DFT results

1. 2H-WSe2, Ru_W defect: r2SCAN+rVV10 distance from the Ru atom to its nearest neighbour, Se (charge 0) 2.43 Å, displacement of the Ru atom from the lattice site (charge 0) 0.30 Å